[CHGNet 0.3.0 (machine-learned potential)] Ga2AlN3 (P3m1), +3% uniaxial strain along [11-20], other dimensions held: energy relative to the unstrained cell = 8.399 meV/atom, uniaxial stress, positive in tension = 7.841 GPa
[GFN1-xTB (tight binding)] CdPb3Se2Te2 (No. 160), +2.25% shear strain between [11-20] and [1-100]: energy relative to the unstrained cell = 1.233 meV/atom, shear stress = 0.631 GPa
[PET-OMat-S (machine-learned potential)] NaBaCeAsO6 (F-43m), -4.5% biaxial strain in the (001) plane, other dimensions held: energy relative to the unstrained cell = 67.84 meV/atom, mean in-plane stress, positive in tension = -19.67 GPa
[PET-OMat-S (machine-learned potential)] AlGaInN3 (No. 8), -1.5% biaxial strain in the (001) plane: energy relative to the unstrained cell = 5.322 meV/atom, mean in-plane stress, positive in tension = -4.573 GPa